PBE+D3(BJ) predicts that monoclinic BiSbTe3 (Cm, no. 8) has a mean interlayer distance of 10.04 Å.